First-principles data

At the DFT (PBEsol) level, N$_{3}$Sc$_{2}$Y (Immm) (remark: doubtful: it includes the strain energy of another functional's geometry) shows a formation energy of -2.0 eV per atom.
According to DFT-LDA, a (001) slab of B20 NiSi (P2$_{1}$3) (8.9-Å-thick slab) has a density of states within about 0.2 eV of the Fermi level of 0.333 states/eV per atom.
According to r2SCAN meta-GGA, a tantalum dopant on a titanium site in HfSi$_{8}$Ti$_{2}$Zr (Cm) (with 12.5% tantalum) has a density of states within about 0.4 eV of the Fermi level of 0.291 states/eV per atom.
At the DFT (PBE) level, AlN$_{3}$Sc$_{2}$ (Cmc2$_{1}$) shows a calculated smallest direct gap of 0.772 eV.
According to HSE03, the (110) surface of MgZnO2 (P4/mmm) (6.4 Å film) has a calculated band gap of 2.5 eV. In the lab, Mg0.5Zn0.5O (alloy) shows a band gap of 4.5 eV (film).
According to HSE06 hybrid DFT, a neutral W vacancy in a sheet of WS2 (36-atom cell) has an ionization energy of 6.0 eV.
At the PET-OMat-S (machine-learned potential) level, Fe2Ni2AsP (R-3m) shows a shear modulus (Hill average) of 63.13 GPa, a Young's modulus (Hill average) of 168.7 GPa, an elastic constant C11 of 243.8 GPa, an elastic constant C12 of 141.2 GPa, an elastic constant C13 of 126.1 GPa and an elastic constant C33 of 271.5 GPa.
At the DFT (PBEsol) level, a neutral zinc monovacancy in Al$_{2}$Se$_{4}$Zn (I-4) (35-site supercell) shows a net spin moment of the cell of 1.99 μB and a largest spin moment on one atom of 0.345 μB.
According to PET-OMAD-S (machine-learned potential), TaMoN2 (P3m1) (remark: without LO-TO splitting) has a highest zone-center phonon of 686 cm⁻¹.
According to DFT (PBEsol), a (001) slab of Co$_{4}$Fe (C2/m) (5.3-Å-thick slab) has a density of states within about 0.2 eV of the Fermi level of 1.127 states/eV per atom, a spin polarisation near the Fermi level of -66.21 % and a largest spin moment on one atom of 2.427 μB.
At the DFT-LDA level, a freestanding sheet of TaReS₄ (#6) (3 ML) (remark: doubtful) shows an ionization energy of 5.2 eV.
According to SevenNet-l3i5 (machine-learned potential), MgZn2Cd2O5 (Cm) has a formation energy of -1.5 eV per atom.
According to r2SCAN meta-GGA, a (100) slab of ordered Ga$_{0.2}$Al$_{0.8}$Sb (Imm2) (8.7-Å-thick slab) has an ionization energy of 5.0 eV.
At the r2SCAN meta-GGA level, AlN$_{4}$ScY$_{2}$ (I4/mmm) shows a volume of 13 Å³ per atom.
At the LDA (VWN) level, a (100) slab of bct Sn (I4/mmm) (9.9-Å-thick slab) (remark: doubtful: it includes the strain energy of another functional's geometry) shows a surface energy of 0.6 J/m². In the lab, Sn (I41/amd) shows a mean surface energy of 0.685 J/m² (in Sn vapour, wire stretching).
At the WC level, a tantalum dopant on a niobium site in MoNb$_{2}$Si$_{6}$ (C222) (with 25% tantalum) shows a density of states within about 0.4 eV of the Fermi level of 0.306 states/eV per atom.
At the DFT (PBEsol) level, a (001) slab of Cd (I4/mmm) (7.2-Å-thick slab) shows a surface energy of 0.9 J/m². When Cd (phase not stated) is measured, the mean surface energy is 0.675 J/m² (563 to 573 K).
According to DFT (PBEsol), a (11-20) slab of HfMoN$_{2}$ (P-6m2) (7.4-Å-thick slab) has a mean distance to the nearest neighbour of 2.091 Å, a distance between the film's outermost nuclei of 6.017 Å and a shortest distance between two atoms of 2.016 Å.
According to DFT-LDA, Sn substituting for Bi (next to 1 Se and 5 Te) in Bi3SbSeTe5 (P1) (1 in 9) (remark: doubtful: it includes the strain energy of another functional's geometry) has a substitution energy of 0.0 eV.
At the PBE+D3(BJ) level, a neutral sulfur monovacancy in S$_{2}$V (P6$_{3}$/mmc) (24-site supercell) shows a mean outward shift of the defect site's first shell of neighbours of 0.186 Å and a largest shift of a host atom of 0.510 Å.
At the DFT (PBE) level, GaAl3 (C2/m) shows a lattice constant a of 9.604 Å, a lattice constant b of 2.863 Å and a lattice constant c of 5.011 Å.
At the DFT (PBEsol) level, a (010) slab of GeMoSi$_{3}$W (Amm2) (9.1-Å-thick slab) shows a work function of 4.4 eV.
At the DFT (PBEsol) level, a carbon dopant on a nitrogen site (next to 4 Nb and 2 Ti) in N$_{2}$NbTi (Pmm2) (with 25% carbon) shows a density of states within about 0.4 eV of the Fermi level of 0.658 states/eV per atom.
At the DFT (PBEsol) level, Al$_{2}$CoRu (Fm-3m) shows a lattice constant a of 5.813 Å, a density of 7.236 g/cm³, a mean distance to the nearest neighbour of 2.517 Å and a shortest distance between two atoms of 2.517 Å.